Calculated properties

According to AM05, a neutral La-site vacancy (site 3 of 3) in intermetallic SrLa3Au4 in P4/mmm, tetragonal (32-atom cell, μ_i = μ_i(pure element)) (remark: doubtful: it includes the strain energy of another functional's geometry) has a formation energy of 2.46 eV.
At the PET-OMAD-S (machine-learned potential) level, a substitutional Al impurity at the Sn site (site 1 of 3) in ordered Sn0.3Ge0.6Si0.1 in Cm, monoclinic (on 1 of 9 sublattice sites) shows a substitution energy of 0.04 eV.
At the MACE-MPA-0 (machine-learned potential) level, La4YSc3O12 in P-1 shows a volume of 14.0 Å³ per atom.
At the PBEsol level, intermetallic CaPtPdGa2 in P4/nmm, tetragonal shows a density of states within about 0.2 eV of the Fermi level of 0.428 states/eV per atom, a shear modulus (Hill average) of 31.61 GPa, a Young's modulus (Hill average) of 86.48 GPa, an elastic constant C11 of 123.2 GPa, an elastic constant C12 of 94.28 GPa and an elastic constant C13 of 99.34 GPa.
According to HISS+SOC, the (010) facet of BeGeN2 in Pna2_1, orthorhombic (8.9 Å slab) has an ionization potential of 7.25 eV.
According to PBEsol, a substitutional S impurity at the N site (next to 2 Ru) in lanthanum ruthenium nitride (La2RuN3) in Immm, orthorhombic (on 1 of 15 sublattice sites) has a substitution energy of 0.53 eV.
At the r2SCAN level, the (10-10) surface of LaScNi2Sn2 in P-3m1 (3.8 Å film) shows a density of states within about 0.2 eV of the Fermi level of 1.371 states/eV per atom.
At the HSE06 level, Sr substituting for Y in YScGa in P4/nmm (1 in 8) shows a density of states within about 0.4 eV of the Fermi level of 0.773 states/eV per atom.
At the r2SCAN level, cerium aluminum carbide (Ce3AlC) in R-3m, rhombohedral shows a density of states within about 0.4 eV of the Fermi level of 1.180 states/eV per atom, a spin polarisation near the Fermi level of 42.20 % and a largest spin moment on one atom of 0.672 μB.
At the r2SCAN level, intermetallic WCo3Al2 in P4/mmm, tetragonal shows a volume of 11.7 Å³ per atom.
At the AM05 level, a neutral Ba interstitial in barium iridium palladium oxide (BaIrPdO6) in P312, trigonal (27-atom host supercell) (remark: doubtful: the moment doesn't fit the electron count, so bands are partly filled on this k-mesh) shows a net spin moment of the cell of 5.776 μB and a largest spin moment on one atom of 0.911 μB.
At the r2SCAN level, a substitutional Ge impurity at the Si site in Cu2S4SiSr in I-42m, tetragonal (on 1 of 4 sublattice sites) shows a theoretical widest gap near the Fermi level of 1.415 eV and a theoretical gap between filled and empty levels of 1.415 eV. In experiments on undoped Cu2S4SiSr (trigonal), the band gap is 3.4 eV.
According to r2SCAN, Y3Ru3Ga8 in C2/m has a density of states within about 0.4 eV of the Fermi level of 0.489 states/eV per atom.
According to PBEsol, the (010) facet of magnesium titanium nitride (MgTi5N6) in C2/m, monoclinic (8.9 Å slab) has a theoretical band gap of 0.00 eV.
According to HSE06, Cl substituting for O in LaYO3 in P-6m2 (1 in 18) has a substitution energy of 3.25 eV.
At the r2SCAN level, the (110) facet of intermetallic TiVCrMn in F-43m, cubic (6.2 Å slab) (remark: doubtful) shows a work function of 4.50 eV.
According to HSE06, a substitutional Sn impurity at the Ga site in CdGaSbTe in R3m, rhombohedral (on 1 of 7 sublattice sites) (remark: doubtful: it includes the strain energy of another functional's geometry) has a substitution energy of 1.17 eV.
According to HSE06, a neutral Pd-on-Au antisite (next to 5 Au and 5 Zr) in Zr2PdAu3 in P4mm (24-atom cell) has a density of states within about 0.4 eV of the Fermi level of 0.290 states/eV per atom.
At the PET-OMat-S (machine-learned potential) level, zirconium iron aluminum silicide (Zr3FeAl3Si2) in P-62m, hexagonal shows a formation energy of -0.67 eV per atom.
According to PET-OMat-S (machine-learned potential), a neutral N interstitial in hafnium chromium nitride (Hf5CrN6) in P2/m, monoclinic (24-atom cell, μ_i = μ_i(pure element)) has a formation energy of 1.86 eV.
According to r²SCAN+D3(BJ)-ATM, a substitutional N impurity at the C site (site 1 of 4) in C4Ge2Si5Sn in Pmm2, orthorhombic (on 1 of 16 sublattice sites) has a density of states within about 0.4 eV of the Fermi level of 0.130 states/eV per atom.
At the r²SCAN-L level, Mg2S3TeZn2 in Cm, monoclinic (remark: doubtful: it includes the strain energy of another functional's geometry) shows a formation energy of -1.07 eV per atom.
At the r²SCAN+D3(BJ)-ATM level, Cl substituting for S in CaCu2GeS4 in I-42m (1 in 16) (remark: doubtful: it includes the strain energy of another functional's geometry) shows a substitution energy of 0.57 eV.
At the HSE06 level, a neutral Ga vacancy (site 2 of 6) in Ga6Al2N5P3 in Pm (32-atom cell) (remark: doubtful: the moment doesn't fit the electron count, so bands are partly filled on this k-mesh) shows a theoretical widest gap near the Fermi level of 0.358 eV, a theoretical gap between filled and empty levels of 0.000 eV, a net spin moment of the cell of 0.503 μB and a largest spin moment on one atom of 0.416 μB.
At the HISS level, cesium sodium mercury telluride (CsNaHgTe2) in C2/m, monoclinic shows a theoretical widest gap near the Fermi level of 2.757 eV and a theoretical gap between filled and empty levels of 2.757 eV.
According to PET-MAD-S 1.6 (machine-learned potential), intermetallic BaCaZn2Sn2 in P-3m1, trigonal (remark: doubtful: it relaxed to a cell whose proportions differ from the given one's by over 8%) has a shear modulus (Hill average) of 30.05 GPa, a Young's modulus (Hill average) of 72.59 GPa, an elastic constant C11 of 107.4 GPa, an elastic constant C12 of 21.59 GPa, an elastic constant C13 of 25.43 GPa and an elastic constant C33 of 43.91 GPa.
According to HSE12s+SOC, the (100) facet of barium copper germanide (BaCuGe3) in I4mm, tetragonal (4.5 Å slab) (remark: doubtful: it includes the strain energy of another functional's geometry) has a surface energy of 0.66 J/m².
At the AM05 level, a substitutional I impurity at the Po site in Ba2CdO6Po in Fm-3m, cubic (on 1 of 4 sublattice sites) shows a theoretical widest gap near the Fermi level of 0.705 eV and a theoretical gap between filled and empty levels of 0.000 eV.
At the BEEF-vdW level, BaPbTa2O6 in P4/mmm shows a density of states within about 0.4 eV of the Fermi level of 0.354 states/eV per atom.
At the r2SCAN level, intermetallic CrRu3 in P6_3/mmc, hexagonal shows a density of states within about 0.2 eV of the Fermi level of 1.028 states/eV per atom.
According to r2SCAN, the (110) facet of rubidium rhodium hydride (Rb3RhH6) in Fm-3m, cubic (6.1 Å slab) has an ionization potential of 3.27 eV.
At the PET-OMat-S (machine-learned potential) level, a neutral Ga-site vacancy (10-fold site) in intermetallic BaZn2Ga6 in P4/mmm, tetragonal (36-atom cell, μ_i = μ_i(pure element)) shows a formation energy of 0.17 eV.